Calculated properties

At the transition-state theory on RPBE with r2SCAN+rVV10's prefactor level, a single W adatom on Cu(111) with In in a quarter of its top layer (remark: not checked against measurements; the adatom is metastable, as it's lower once it enters or rearranges the surface; functionals disagree on its spin; the added element's arrangement is assumed; the prefactor is assumed, and may be tenfold off) shows an exchange rate per path with a surface atom at 25 °C of 41 s⁻¹, an exchange rate per path with a surface atom at 100 °C of 5600 s⁻¹, an exchange rate per path with a surface atom at 250 °C of 1.5e+06 s⁻¹ and an exchange rate per path with a surface atom at 400 °C of 3.5e+07 s⁻¹.